Compound & Space group & System & Method & Remark & Result \\
\hline
La2Ga3C & #44 & - & GGA-PBEsol & - & lowest optical phonon at the zone centre (negative if imaginary) -88.75 cm⁻¹ \\
InGa3PBi3 & #38 & - & GGA-PBEsol & - & lowest optical phonon at the zone centre (negative if imaginary) 11.21 cm⁻¹ \\
CdSn2As2 & #166 & under +1.5% shear between [11-20] and [1-100] & SevenNet-0 (machine-learned potential) & - & lowest optical phonon at the zone centre (negative if imaginary) 37.03 cm⁻¹ \\
TiNbAu & #129 & - & r²SCAN & - & lowest optical phonon at the zone centre (negative if imaginary) 83.48 cm⁻¹ \\
Cd3Zn2STe4 & #8 & -3.6% equibiaxial strain in (010) & PET-MAD-S 1.6 (machine-learned potential) & - & lowest optical phonon at the zone centre (negative if imaginary) 29.61 cm⁻¹ \\
SiSe2 & #164 & - & vdW-DF3-opt2 & - & lowest optical phonon at the zone centre (negative if imaginary) 126.5 cm⁻¹ \\
CaGe & #63 & - & r²SCAN & - & lowest optical phonon at the zone centre (negative if imaginary) 90.63 cm⁻¹ \\
Pt5Al & #123 & - & PET-OMAD-S (machine-learned potential) & - & lowest optical phonon at the zone centre (negative if imaginary) 51.18 cm⁻¹ \\
Mn2CoAl & F-43m & -0.5% uniaxial strain along [001] & GGA-PBEsol & doubtful & lowest optical phonon at the zone centre (negative if imaginary) 257.8 cm⁻¹ \\
ScSi2 & #63 & - & GGA-PBEsol & - & lowest optical phonon at the zone centre (negative if imaginary) 160.4 cm⁻¹ \\
CaGeF6 & #148 & - & r²SCAN & - & lowest optical phonon at the zone centre (negative if imaginary) 96.53 cm⁻¹; mean electronic relative permittivity 1.971; long-wavelength refractive index (mean over directions) 1.404; birefringence (extraordinary less ordinary index) 0.007 \\
Al5N2P3 & #160 & -2.4% [11-20] uniaxial strain & PET-OMAD-S (machine-learned potential) & - & lowest optical phonon at the zone centre (negative if imaginary) 64.99 cm⁻¹ \\